{"formula": "H interstitial in low-density amorphous InGaZnO4 (5.24 g/cm³)", "case": "-1 charge state, Zn–OH–In hydroxyl, d(Zn–O) = 2.05 Å, d(In–O) = 2.15 Å, d(H···O) = 2.09 Å to the next O", "xc": "r2SCAN", "remark": "a learned potential made the glass; this method's wavenumbers just missed their lab check", "harmonic O-H stretch wavenumber [cm-1]": 3630, "O-H bond length [Å]": 0.971, "Bader charge of H [e]": 0.59}